DFT results

r2SCAN gives Ti₃AlC₂ (P6₃/mmc, #194) (treated as non-magnetic) a mean atomic volume of 12.7 Å3/atom.
r2SCAN predicts that Cd₅OS₄ (I4̄m2, #119) has a shear modulus μ of 16 GPa and a Young's modulus E of 45 GPa.
r2SCAN+U predicts that the (111) facet of O'3-NaNiO₂ (C2/m, #12) (on: anion) has an energy of adsorption Ead of H bound to an anion of -1.57 eV.
HSE06 gives AgTa₂Te₄ (Pm, #6) a theoretical bandgap of 0.00 eV.
r2SCAN gives thortveitite-type Sc₂Ge₂O₇ (C2/m, #12) a high-frequency relative permittivity of 3.58, a min. optical phonon freq. (Γ point) of 32 cm⁻¹ and a frequency of the highest optical mode at the Γ point (LO–TO splitting included) of 1078 cm⁻¹.
r2SCAN predicts that Sc₅Au₄Tl (R3̄m, #166) has an E_f of -0.74 eV per atom.
r2SCAN predicts that Cr9Pt18C (I4/mmm) (no spin) has an E_f of -0.10 eV per atom.
r2SCAN predicts that Na2ZrNbSi2O8(PO4) (Cc) has a calculated density of 3.28 g/cm³, a decomposition energy (negative if stable) of 41 meV atom⁻¹ and a cohesive energy Ec of 6.10 eV per atom.
r2SCAN gives CrB-type ScSi (treated as non-magnetic) a mean atomic volume of 18.1 Å3/atom.
r2SCAN predicts that RaSiO₃ (P2₁2₁2₁, #19) has a calculated density of 5.88 g/cm³, a decomposition energy (negative if stable) of -10 meV atom⁻¹ and a cohesive energy Ec of 6.10 eV per atom.
the study of adsorption in HSE06 (starting from r2SCAN's structures) gives the (110) facet of half-Heusler HfIrSb a HSE06 ΔE_ads(O) of -0.99 eV, a HSE06 ΔE_ads(C) of 3.48 eV and an E_ads(C) − E_ads(O) (HSE06) of 4.475 eV.
r2SCAN gives palmierite-type Sr₃(PO₄)₂ an E_f of -3.16 eV per atom. As measured, it has a formation enthalpy of -985.4 kcal/mol (298 K).
vdW-DF-cx gives NaTlO₂ (R3̄m, #166) an E_f of -1.15 eV per atom.
r2SCAN gives WSi (P4/nmm, #129) a calculated density of 12.59 g/cm³, a decomposition energy (negative if stable) of 6 meV atom⁻¹, a cohesive energy Ec of 6.55 eV per atom and a density of states at the Fermi level of 0.19 per eV per atom.
r2SCAN gives the (102) surface of MoRu3P2 (Pmc21) a surface energy per unit area of 2.21 J/m2.
G0W0@r2SCAN (with r2SCAN's spin-orbit coupling added) predicts that CdZn₂S₃ (Cc, #9) has a theoretical min. direct gap (G0W0, incl. SOC) of 3.13 eV and a theoretical minimum direct gap minus fundamental gap from G0W0 with spin-orbit coupling of 0.00 eV.